According to HSE06, Mn2Ag2AsS6(110) in C2/m, No. 12 (5.1 Å thick film) (remark: not the ground state; doubtful) has a calculated band gap of 0.20 eV. At the LDA level, the (110) surface of MgPd2Zn in P4/mmm (6.2 Å film) (remark: doubtful: it includes the strain energy of another functional's geometry) shows a surface energy of 1.69 J/m². According to TM, HfO2 in P4/nbm (remark: doubtful: it includes the strain energy of another functional's geometry) has an energy of formation of -3.61 eV per atom. Measurements on HfO2 (monoclinic, P21/c) find a formation enthalpy of -1144.7 kJ/mol, or -3.9547 eV/atom (298 K). At the r2SCAN level, F substituting for O (site 2 of 4) in CuSeO4 in P-1 (1 in 24) (remark: doubtful: two programs disagree under PBEsol) shows a calculated widest gap near the Fermi level of 1.158 eV and a calculated gap between filled and empty levels of 0.898 eV. At the PET-OMat-S (machine-learned potential) level, HfZr3Ir2Ga6 in R3m, No. 160 shows a volume of 17.0 Å³ per atom. According to HLE16, CaMgF4 in P4/mmm has a mean electron mass of 0.86 electron masses. According to LDA, the (101) surface of SrRh2Sn2 in I4/mmm (12.3 Å film) has a work function of 4.11 eV. At the r2SCAN level, the (100) surface of HfTi2Ga2 in P4/mbm (7.2 Å film) shows a surface energy of 2.20 J/m². At the r2SCAN level, Ti3Ru4Zn in R-3m, No. 166 shows a lattice constant a of 4.321 Å, a lattice constant c of 20.91 Å, a density of 9.037 g/cm³, a mean distance to the nearest neighbour of 2.583 Å and a shortest distance between two atoms of 2.543 Å. At the HSE06 level, Lu5Ir2(110) in C2/c, No. 15 (11.6 Å thick film) shows a calculated band gap of 0.00 eV. According to r2SCAN+D4, Al5NAs4(010) in Cm, No. 8 (7.7 Å thick film) has an electron affinity of 3.94 eV. According to PBE0, GaAl3N3P in Pm, No. 6 has a calculated widest gap near the Fermi level of 1.977 eV and a calculated gap between filled and empty levels of 1.977 eV.